First-principles data

| Compound | Space group | System | Theory | Remark | Result | lab value |
|---|---|---|---|---|---|---|
| Sc2Mo2Cr7Co | Pm | far pair | DFT-HSE06 | - | density of states within about 0.4 eV of the Fermi level 0.618 states/eV per atom | - |
| Au3Cu | R-3m | - | r²SCAN+SOC | doubtful: it includes the strain energy of another functional's geometry | energy of formation -0.01 eV per atom | Au3Cu (phase not stated): formation enthalpy = -16.1 kJ/mol (298 K) |
| Zr5Zn | P4/mmm | (110) facet, 6.7 Å film | DFT-PBEsol | - | surface energy 1.66 J/m² | - |
| Ti9Al4Ga2 | Cm | - | PET-OMat-S (machine-learned potential) | - | shear modulus (Hill average) 41.96 GPa; Young's modulus (Hill average) 112.0 GPa; highest zone-centre vibration of the computed cell 343.6 cm⁻¹; energy of mixing from Ti3Al2 and Ti3Ga2 in the R-3m structure -1.541 meV/atom; Poisson's ratio (Hill average) 0.334; longitudinal speed of sound in a polycrystal 6.078 km/s | - |
| Y3Si2 | P4/mbm | - | DFT-r2SCAN | - | density of states within about 0.4 eV of the Fermi level 0.747 states/eV per atom | - |
| ordered W0.5Mo0.5Pd2 | P4/mmm | - | r²SCAN-L | - | density of states within about 0.2 eV of the Fermi level 0.784 states/eV per atom | - |
| ordered InP0.2As0.8 | Imm2 | (100) facet, 4.3 Å film | DFT-HSE06 | - | computed band gap 2.27 eV | - |
| InGeS3 | - | neutral Ge-on-S antisite (site 3 of 3) in a sheet, 30-atom cell | DFT-HSE06 | doubtful | electron affinity 4.45 eV | - |
| Y2ZnIn | Fm-3m | neutral hydrogen at an interstitial site (H_i), 32-atom cell | HSE12s | - | density of states within about 0.4 eV of the Fermi level 0.510 states/eV per atom | - |
| Ag2Cu3Al8 | Cmmm | neutral aluminum vacancy (VAl) (10-fold site), 26-atom cell, from the pure elements | r²SCAN+rVV10 | - | defect formation energy 1.41 eV | - |
| Cd2Zn3STe4 | Cm | neutral H interstitial, 40-atom cell, from the pure elements | DFT-r2SCAN | - | defect formation energy 1.08 eV | - |
| HfCl2Br2 | P2/c | Bi substituting for Hf, 1 in 6 | r²SCAN+D3(BJ) | - | net spin moment of the cell 1 μB; largest spin moment on one atom 0.175 μB | - |
| ZnTa2O6 | P42/mnm | (001) surface, 18.3 Å film | DFT-HSE06 | - | electron affinity 4.13 eV | - |
| InAlTe3 | Cc | - | DFT-r2SCAN | - | computed band gap 1.22 eV | - |
| Ni3AsS | Pmc21 | - | DFT-PBEsol | - | lowest optical phonon at the zone centre (negative if imaginary) 49.73 cm⁻¹ | - |
| monoclinic niobium(IV) telluride | C2/m | gold incorporated on the niobium sublattice (AuNb) (site 2 of 2), 1 in 9 | DFT-r2SCAN | - | lattice constant a 15.12 Å; lattice constant b 3.742 Å; lattice constant c 9.487 Å; mean distance from the doped site to its 6 nearest neighbours 2.767 Å; change in volume per atom 1.264 % | - |
| Mn3Al4 | I4/mmm | zinc incorporated on the manganese sublattice (ZnMn) (8-fold site), 1 in 15 | DFT-r2SCAN | - | largest spin moment on one atom 3.511 μB | - |
| SrMg2Zn2In2 | R-3m | (11-20) facet, 4.6 Å film | GAM | doubtful: it includes the strain energy of another functional's geometry | surface energy 0.49 J/m² | - |
| MgZn2Al3Sb3Te3 | Cm | - | PET-OMat-S+D3(BJ) (machine-learned potential) | - | shear modulus (Hill average) 23.29 GPa; Young's modulus (Hill average) 60.24 GPa; highest zone-centre vibration of the computed cell 315.7 cm⁻¹; energy of mixing from ZnAlSbTe and MgAlSbTe in the R3m structure 1.195 meV/atom; Poisson's ratio (Hill average) 0.293; longitudinal speed of sound in a polycrystal 4.146 km/s | - |
| Sr3NiAl3Ge2 | P31m | - | DFT-r2SCAN | - | density of states within about 0.4 eV of the Fermi level 0.421 states/eV per atom | - |
| Ti4C2AsSe | P-6m2 | neutral titanium vacancy (VTi) (site 1 of 2), 32-atom cell, from the pure elements | DFT-PBEsol | - | defect formation energy 4.70 eV | - |
| trigonal elemental selenium | P3121 | manganese on a lattice site (MnSe), 11.1% Mn | SCAN0 | - | net spin moment of the cell 3 μB; largest spin moment on one atom 3.833 μB | - |
| WCr | Imma | (001) facet, 8.5 Å film | DFT-HSE06 | - | density of states within about 0.2 eV of the Fermi level 0.612 states/eV per atom | - |
| Ta4Ru2NiPdSn4 | I-4 | - | DFT-r2SCAN | - | volume 19.2 Å³ per atom | - |